With r²SCAN+rVV10, we obtain for a neutral silver-on-chromium antisite (Ag_Cr) in trigonal Ag2CrO2 (P-3m1) (vs. pure elements, 35 atoms/cell) (remark: doubtful: it includes the strain energy of another functional's geometry) a defect formation energy of 6.61 eV.
With DFT (PBEsol), we obtain for tetragonal Al2Co3Mo (P4/mmm) a lattice constant a of 2.731 Å, a lattice constant c of 9.362 Å, a density of 7.769 g/cm³, a mean distance to the nearest neighbour of 2.456 Å and a shortest distance between two atoms of 2.423 Å.
Calculations on trigonal Ga2PdPt3Y2 (P3m1) with r²SCAN+rVV10 yield a density of states within about 0.4 eV of the Fermi level of 0.470 states/eV per atom.
Calculations on rhombohedral Ca4Se3 (R-3m) with r2SCAN meta-GGA yield a volume of 29.1 Å³/atom.
Calculations on rhombohedral BaCaF2 (R-3m) with DFT (PBEsol) (remark: without LO-TO splitting) yield a top optical phonon of 310 cm-1.
With r2SCAN meta-GGA, we obtain for a neutral tin-on-indium antisite (Sn_In) in hexagonal B2In3Rh6Sn2 (P-62m) (vs. pure elements, 26 atoms/cell) a defect formation energy of -0.18 eV.
With MACE-MPA-0 (machine-learned potential), we obtain for hexagonal BiSbSc2 (P6_3/mmc) an energy of formation of -0.82 eV/atom.
Calculations on Sn substituting for Sb (10-fold site) in Ni5Sb2 (P-1) (1 in 8) with r2SCAN meta-GGA yield a substitution energy of 0.00 eV.